{"formula": "ordered Mg2In2.5Ga0.5", "sg": "P-1, No. 2", "xc": "MS-PBEl", "average DOS within approximately ±0.2 eV of the Fermi level [states/eV per atom]": 0.362}
{"formula": "(10-10)-oriented Y3Pd2Zn surface", "sg": "P-3m1, No. 164", "case": "12.8-Å-thick slab", "xc": "AM05", "average DOS within approximately ±0.2 eV of the Fermi level [states/eV per atom]": 0.667}
{"formula": "(10-11)-oriented PdAu2 surface", "sg": "R-3m, No. 166", "case": "6.1-Å-thick slab", "xc": "SG4", "average DOS within approximately ±0.2 eV of the Fermi level [states/eV per atom]": 0.585}
{"formula": "CrNi4", "sg": "I4/m", "case": "(110) surface, 3.9 Å film", "xc": "r2SCAN", "average DOS within approximately ±0.2 eV of the Fermi level [states/eV per atom]": 1.744}
{"formula": "MoRu4Al3", "sg": "I4/mmm", "case": "(100) surface, 10.6 Å film", "xc": "r2SCAN+SOC", "average DOS within approximately ±0.2 eV of the Fermi level [states/eV per atom]": 0.606}
{"formula": "YbIr", "sg": "Pm-3m", "case": "(110) surface, 9.3 Å film", "xc": "HSE06", "remark": "doubtful", "average DOS within approximately ±0.2 eV of the Fermi level [states/eV per atom]": 1.123}
{"formula": "(1 0 0)-oriented Zr2AlSi2 surface", "sg": "Immm, No. 71", "case": "5.8-Å-thick slab", "xc": "r2SCAN", "average DOS within approximately ±0.2 eV of the Fermi level [states/eV per atom]": 0.699}
{"formula": "MnFe2Ga", "sg": "Immm, No. 71", "xc": "r2SCAN", "average DOS within approximately ±0.2 eV of the Fermi level [states/eV per atom]": 0.639, "Fermi-surface average of vF [10⁵ m/s]": 3.555, "spin polarisation of the electronic states near the Fermi level [%]": -45.86, "maximum local spin moment [μ_B]": 3.384}
{"formula": "Mg3PdZn", "case": "(110)-cut slab, film thickness ~9 Å, plane indexed on the ordered lattice, Cd replacing the outermost Mg atoms", "xc": "r2SCAN", "average DOS within approximately ±0.2 eV of the Fermi level [states/eV per atom]": 0.419}
{"formula": "Au3InSbBi", "sg": "P21/m", "case": "(100) surface, 14.8 Å film", "xc": "HSE06", "average DOS within approximately ±0.2 eV of the Fermi level [states/eV per atom]": 0.340}
{"formula": "(0 1 0)-oriented HfCo6Ga5 surface", "sg": "Cmmm, No. 65", "case": "12.2-Å-thick slab", "xc": "r2SCAN", "remark": "doubtful", "average DOS within approximately ±0.2 eV of the Fermi level [states/eV per atom]": 0.376, "spin polarisation of the electronic states near the Fermi level [%]": 5.96}
{"formula": "(0 1 0)-oriented Ca2PtAu surface", "sg": "Amm2, No. 38", "case": "5.8-Å-thick slab", "xc": "LDA", "average DOS within approximately ±0.2 eV of the Fermi level [states/eV per atom]": 0.470}
{"formula": "(1 0 1)-oriented Sc3Ir2Sn surface", "sg": "P4/mmm, No. 123", "case": "9.0-Å-thick slab", "xc": "HSE06", "average DOS within approximately ±0.2 eV of the Fermi level [states/eV per atom]": 0.328}
{"formula": "(0 1 0)-oriented UWC2 surface", "sg": "Pnma, No. 62", "case": "8.0-Å-thick slab", "xc": "PBEsol", "average DOS within approximately ±0.2 eV of the Fermi level [states/eV per atom]": 1.476}
{"formula": "(1 0 0)-oriented Au2Zn3 surface", "sg": "Fdd2, No. 43", "case": "9.2-Å-thick slab", "xc": "r2SCAN+D4", "average DOS within approximately ±0.2 eV of the Fermi level [states/eV per atom]": 0.297}
{"formula": "(0 1 0)-oriented HfTiMo2N4 surface", "sg": "C2/m, No. 12", "case": "5.8-Å-thick slab", "xc": "HSE06", "average DOS within approximately ±0.2 eV of the Fermi level [states/eV per atom]": 0.229}